According to rev-vdW-DF2//r²SCAN+rVV10, the reaction WF5* → WF4* + F* (further dissociation; following WF6 → WF5* + F*; the grafted W is bonded to three Rh of the surface) on Rh(111) surface, no adsorbates or surface termination groups (surface supercell of 0.99 nm²) (remark: not checked against measurements; its electronic state is in doubt; r2SCAN+rVV10's magnetism here may be an artefact) has an activation barrier of 0.44 eV and a reverse barrier of 0.31 eV.
At the HSE06-D3(BJ)//r²SCAN+rVV10 level, the reaction N-H* + N-Ga(NH2)2* → (N)2Ga(NH2)* + NH3 (condensation; following N-H* + GaMe3 → N-GaMe2* + CH4 and then N-GaMe2* + NH3 → N-GaMe(NH2)* + CH4 and then N-GaMe(NH2)* + NH3 → N-Ga(NH2)2* + CH4; the grafted Ga is bonded to one N and one NH2 of the surface) on β-Si3N4(0001) terminated with 6.0 NH2 and 6.0 NH groups per nm² (simulation cell of area 1.50 nm²) (remark: not checked against measurements; a higher saddle may lie on the way; the saddle covers only part of the step) shows an activation barrier of 0.70 eV and a reverse barrier (from the adsorbed products) of 0.58 eV.
At the r²SCAN on r²SCAN+rVV10 geometries level, the reaction Si-N + HBr → Si-Br + H-N of one molecule with one Si-N bond in Si-rich a-SiN:H with 13 at.% H (Si52N56H16 model) (for the bond that gave the lowest TS in the search) (remark: barely checked against measurements; the glass is a bond-switching model; probably about 0.2 eV too low, to judge by coupled cluster on molecules; the molecule may have easier ways to react; the attacked bond doesn't fully break) shows an activation barrier (from the molecule's lowest state beside the bond) of 0.06 eV.
At the RPBE//r²SCAN+rVV10 level, the ligand transfer Cl* + Al(CH3)3 → CH3* + AlCl(CH3)2, which hands CH3 to a top La atom (originally bonded to 8 Cl) on (10-10) surface of LaCl3 (cell area 1.96 nm²) (remark: r2SCAN+rVV10 missed its lab check on barriers; a lower path may exist) shows an activation barrier (from the adsorbed state) of 1.38 eV, a transition-state energy (relative to the separated reactants) of 1.52 eV, a reverse barrier (from the adsorbed products) of 0.08 eV and an overall barrier (largest rise from any state to a later one, desorption included) of 1.52 eV.
At the RPBE//r²SCAN+rVV10 level, the etch step (*Ge)2GeF2 → the surface without it + GeF2(g) (GeF2 leaving; once the site has reacted with 1 F2) on Si0.5Ge0.5(100)-(2×1) slab with every dimer atom bonded to a single F (cell area 1.22 nm²) (remark: r2SCAN+rVV10 missed its lab check on barriers; one random arrangement of the alloy) shows an activation barrier of 1.19 eV and a reverse barrier (from the adsorbed products) of 0.57 eV.
At the HSE06-D3(BJ)//r²SCAN+rVV10 level, the reaction SiH3(g) + H* → SiH4(g) (abstraction by a radical) at a surface Si atom on H-terminated 3C-SiC(001)-(2×1) (surface supercell of 1.52 nm²) (remark: r2SCAN+rVV10 missed its lab check on barriers; a barrierless path may exist) shows an activation barrier (from the adsorbed state) of 0.24 eV, a transition-state energy (relative to the separated reactants) of -0.16 eV, a reverse barrier (from the adsorbed products) of 0.25 eV and an overall barrier (largest rise from any state to a later one, desorption included) of 0.24 eV.
According to rev-vdW-DF2//r²SCAN+rVV10, the etch step (*Ge)SiH2F → *GeH + SiHF(g) (SiHF leaving) on Ge(111), with one H on each top Ge atom (1.25 nm² cell) (remark: r2SCAN+rVV10 missed its lab check on barriers; the products lie above the transition state; the saddle covers only part of the step) has an activation barrier of 1.75 eV and an overall barrier (largest rise from any state to a later one, desorption included) of 2.40 eV.
According to rev-vdW-DF2 on r²SCAN+rVV10 geometries, the reaction Hf-O + H2 → Hf-H + H-O of one molecule with one Hf-O bond in amorphous HfAl2O5 (at one 2 Å bond picked as typical, with the attacked Hf bonded to 7 O, and the leaving O to 1 Al and 2 Hf at angles of 103° and 121° to the bond) (remark: barely checked against measurements; a learned potential made the glass; probably about 0.2 eV too low, to judge by coupled cluster on molecules; the search is unsure in glasses with a metal; includes the molecule's move from another atom, where it may react more easily; the attacked bond doesn't fully break) has an activation barrier (from the molecule's lowest state beside the bond) of 1.43 eV.
According to PBE0-D3(BJ) on r²SCAN+rVV10 geometries, the reaction Si-O + HBr → Si-Br + H-O of one molecule with one Si-O bond in Hf2Si2O5N2 (amorphous) (for one 1.61 Å Si–O bond selected for low transition-state energy, attacked Si coordinated by 3 O and 1 N, leaving O by 2 Si, Si–O–Si angle 176°) (remark: barely checked against measurements; a learned potential made the glass; other bonds change too; probably about 0.2 eV too low, to judge by coupled cluster on molecules; the search is unsure in glasses with a metal; includes the molecule's move from another atom, where it may react more easily; the attacked bond doesn't fully break) has an activation barrier (from the molecule's lowest state beside the bond) of 0.62 eV.
At the HSE06-D3(BJ)//r²SCAN+rVV10 level, the etch step CH3Cl(g) → CH3 (on 1 O) + Cl (on 1 Al) (CH3Cl breaking its C-Cl bond) on adsorbate-free α-Al2O3(1-102) (in-plane cell area of 1.22 nm²) (remark: not checked against measurements) shows an activation barrier (from the adsorbed state) of 1.75 eV, a transition-state energy (relative to the separated reactants) of 0.93 eV and a reverse barrier of 2.16 eV.
At the rev-vdW-DF2//r²SCAN+rVV10 level, the ligand transfer O* + Hacnac → O-H* + acnac* (acnac = 4-iminopent-2-en-2-olate), which hands acnac to a top Hf atom (originally bonded to 6 O) on bare monoclinic HfO2(-111) (1.31 nm² cell) (remark: not checked against measurements; the barrier may be largely the molecule's release from another site) shows an activation barrier (from the adsorbed state) of 0.41 eV, a transition-state energy (relative to the separated reactants) of -1.47 eV and a reverse barrier of 0.38 eV.
According to HSE06-D3(BJ)//r²SCAN+rVV10 with a ωB97M-V cluster correction, the reaction O-H* + O-GeBr3* → (O)2GeBr2* + HBr (later ligand exchange; following O-H* + GeBr4 → O-GeBr3* + HBr; the grafted Ge is bonded to one O of the surface) on OH-functionalized amorphous SiO2 (4.1 groups/nm²) (simulation cell of area 1.45 nm²) (remark: r2SCAN+rVV10 missed its lab check on barriers; one patch of a glass that a learned potential made) has an activation barrier of 1.43 eV and a reverse barrier (from the adsorbed products) of 0.68 eV.